First-principles data

[BEEF-vdW on rescaled rev-vdW-DF2 geometries] outward diffusion of O at the Si-terminated TaSi2(10-12) surface, the most weakly bound atom of an adsorbed layer of 4.9 O atoms/nm² (5 per cell), with the others left on the surface, from its most stable site up to 2.15 Å deep to that on the surface (remark: not checked against measurements; the saddle leads to a state with a displaced host atom): overall classical barrier height (ZPE excluded) = 0.57 eV
[binary-encounter-Bethe (BEB) theory on Hartree-Fock orbitals with an ωB97M-V threshold] gaseous TiCpBr2, name: dibromo(cyclopentadienyl)titanium (remark: not checked against measurements; Hartree-Fock's electronic state may differ from DFT's): total cross section for ionization by electron impact at 50 eV = 20.7 Å², total cross section for ionization by electron impact at 70 eV = 21.5 Å², total cross section for ionization by electron impact at 100 eV = 20.6 Å², total cross section for ionization by electron impact at 200 eV = 16.0 Å², total cross section for ionization by electron impact at 500 eV = 9.28 Å², total cross section for ionization by electron impact at 1000 eV = 5.60 Å²
[HSE06 on r2SCAN geometries (VASP)] SiC (space group F-43m), Bi on Si's site at the intrinsic stacking fault on (111), charge +1 (remark: not checked against measurements; uncertain by about 0.01 eV from the potential step across the fault): dopant segregation energy at the site closest to the fault plane, taken from the side of the polar fault with the lower dopant energy, negative values meaning segregation is favored = 0.122 eV, minimum segregation energy over sites near the planar fault, for the side of the polar fault on which the defect has the lower energy, negative if bound to the fault = 0.060 eV
[unimolecular rate theory on PBE0-D3(BJ)] gaseous SiHCl3, 10 Pa in 100 Pa of N2 (remark: the same calculation in ωB97M-V missed its lab check on main-group rates): log10 of the total unimolecular decomposition rate constant in s⁻¹ at 100 °C, one-step channels = -24.3, log10 of the total unimolecular decomposition rate constant in s⁻¹ at 200 °C, one-step channels = -16.2, log10 of the total unimolecular decomposition rate constant in s⁻¹ at 300 °C, one-step channels = -11.0, log10 of the total unimolecular decomposition rate constant in s⁻¹ at 400 °C, one-step channels = -7.4, temperature giving a total first-order rate constant of 0.01 s⁻¹ for one-step unimolecular decomposition = 660 °C
[DD-PBE0 on HSE06 geometries] diamond cubic Si, defect pair of a substitutional S impurity and a substitutional B impurity, charge 0, spin 1/2, about C3v symmetry, nucleus: Si with 4 Si at 2.35 to 2.36 Å, 5.58 Å from the atom with the most spin, mean of 3 alike (remark: probably depends on the cell's size; the isotropic part lacks core polarization): isotropic hyperfine constant a(²⁹Si) = -24.4 MHz, anisotropic HF interaction constant b for ²⁹Si (defined by A∥ = a + 2b) = -0.89 MHz
[RPBE] B2 RuAl (space group Pm-3m, #221), Mg substituting for Ru (remark: not checked against measurements): V_rel = 6.2 Å^3, dE_f/dε for biaxial strain in the (001) plane, tension positive = -80 meV/%, strain derivative of the defect formation energy under uniaxial tension along [100] = -27 meV/%
[r2SCAN+rVV10] one Sn atom on a perfect, vacancy-free 1T-HfS2 ML sheet (freestanding) (remark: this method missed its lab check; may not be converged): binding energy at the most stable site, relative to the free atom (positive = bound) = 1.94 eV, transition-state energy relative to the isolated atom, for passage through the sheet = 2.40 eV, E_f at the lowest-energy site (μ_Sn = bulk Sn) = 1.45 eV, energy relative to bulk Sn at the transition state for passing through = 5.79 eV
[RPBE//rev-vdW-DF2] CHC adlayer on the Si-terminated Mo3Si(110) surface, 1.35 nm² cell (remark: not checked against measurements; the surface itself rearranges; at best metastable in rev-vdW-DF2; a forced packing, past saturation): E_form per adsorbate (mean, 12.6 nm⁻², reference states CH4(g), H2(g)) = 4.36 eV, E_form per adsorbate (mean, 13.3 nm⁻², reference states CH4(g), H2(g)) = 4.83 eV
[optB88-vdW//rev-vdW-DF2] dissociation of adsorbed BN into adsorbed B and N on the Ru/Si-terminated (110) surface of CsCl-type RuSi (remark: the same calculation in rev-vdW-DF2 missed its lab check; the surface itself rearranges; only an estimate, as no saddle converged): activation energy from the adsorbed reactant = 1.49 eV
[HSE06-D3(BJ)//r2SCAN+rVV10] amorphous HfO2 with 6.7 OH per nm², reaction [C2H5O]* + MoO2Cl2 → Cl* + [C2H5O]MoO2Cl at a full inhibitor layer of ethanol (bound by EtOH + OH* → C2H5O* + H2O; 5.9 per nm²), 1.19 nm² cell (remark: not checked against measurements; one patch of a glass that a learned potential made): overall reaction energy, separated reactants to separated products = -0.32 eV
[r2SCAN with a full core hole] amorphous multicomponent oxide with In, Ga and Zn cations in a mole ratio of 4:2:3, O atom (neighbours Ga at 1.82 Å (which has 4 O), Ga at 1.83 Å (4 O), In at 2.20 Å (6 O)), defect-free, quenched sample 3, 1 eV broadening, energy scale calibrated to ZnO's measured peak (remark: not checked against measurements; a learned potential made the glass): σ_peak (O K-edge absorption, 1st of 3 peaks) = 1.16 Mb, O K-edge absorption cross section at the 2nd of 3 peaks = 0.86 Mb, maximum cross-section of the 3rd of 3 peaks in the O K-edge absorption spectrum = 0.41 Mb
[DFT-HSE06] hexagonal La2O3 (space group P-3m1, #164), interstitial Sn (Sn_i) diffusion, path: the lowest for long-range travel within one plane, charge +4 (remark: a rival form or path lies close; not checked against measurements): lowest principal component of the activation elastic dipole tensor, transition state minus the orientation average of the ground state (positive if the crystal expands) = 1.1 eV, middle eigenvalue of ΔP = P_saddle − ⟨P_ground state⟩, with ⟨ ⟩ the average over orientations (positive for lattice expansion) = 6.7 eV, largest eigenvalue of ΔPij = Pij(saddle) − ⟨Pij(ground state)⟩ averaged over orientations (positive for lattice expansion) = 9.8 eV
[HISS] Cl_O in low-density a-InGaZnO4 (4.75 g/cm³), at an O site originally bonded to Ga at 1.80 Å, Zn at 1.91 Å, Zn at 2.10 Å, Fermi level at the conduction band minimum, against ½Cl2 and ½O2 (remark: a learned potential made the glass; not checked against measurements; one site in one model): defect formation energy, q = +1 = 1.65 eV, defect formation energy, q = -1 = 1.88 eV
[transition-state theory on r2SCAN+rVV10] α-cristobalite SiO2(101) with 4.9 single silanols per nm², reaction O-H* + WF6 → O-WF5* + HF (first ligand exchange), 1.63 nm² cell (remark: this method missed its lab check on barriers): log k (base 10, s⁻¹) referenced to the adsorbed state, T = 300 °C = 4.6, log k (base 10, s⁻¹) referenced to the adsorbed state, T = 400 °C = 5.5
[HSE06 on r2SCAN geometries] amorphous indium-zinc oxide (1:3 In:Zn), Zn atom (bonded to 4 O; 2.92 Å from the defect) at an O vacancy (charge +2; the missing O was bonded to 4 In; nearest metals In at 2.2 Å, In at 2.5 Å, In at 2.6 Å, In at 2.6 Å and Zn at 2.9 Å) (remark: such values missed their lab check; a learned potential made the glass; the sign means little, as η is near 1): C_Q (e²qQ/h) of ⁶⁷Zn = -15.5 MHz
[DFT-r2SCAN] amorphous multicomponent oxide with In, Ga and Zn cations in a mole ratio of 4:1:1, O atom (bonded to 2 In and 1 Ga; 2.69 Å from the defect) at an O vacancy holding two H (charge 0; as two H on metals; the missing O was bonded to 4 In; nearest metals In at 2.2 Å, In at 2.2 Å, In at 2.2 Å, In at 2.3 Å and In at 3.7 Å) (remark: such values missed their lab check; a learned potential made the glass; includes a lasting rearrangement of the glass): C_Q(¹⁷O) = 4.74 MHz, ηQ = 0.31